Q: What does r2SCAN meta-GGA give for W_Cu at the (211) twin boundary in θ-CuAl2 (solute coverage 1.36 atoms/nm²) (remark: may include another fault beside the boundary)?
A: The nearest-neighbour W–Cu spacing (minimum) is 2.50 Å, the nearest-neighbour W–Al spacing (minimum) is 2.53 Å and the expansion normal to the boundary relative to the clean boundary is 0.04 Å.

Task: estimate the r2SCAN meta-GGA result for W at the Σ = 17 (410)[001] symmetric tilt boundary in face-centered cubic Cu (Cu-site substitution, solute areal density 1.26 nm⁻²).
Answer: nearest-neighbour W–Cu spacing (minimum) 2.62 Å, Bader-analysis charge state of the tungsten solute (negative = electrons gained) 0.64 e and expansion normal to the boundary relative to the clean boundary -0.02 Å